When conduction electrons in Cs2Hg3Ge2S8 (space group P-1) is calculated with HSE06 + spin-orbit coupling, the thermopower at 600 K for a doping level of 1e+18 cm⁻³ is -461 uV/K, the thermopower at 600 K for a doping level of 1e+19 cm⁻³ is -268 uV/K, the thermopower at 600 K for a doping level of 1e+20 cm⁻³ is -114 uV/K and the thermopower at 600 K for a doping level of 1e+21 cm⁻³ is -52 uV/K.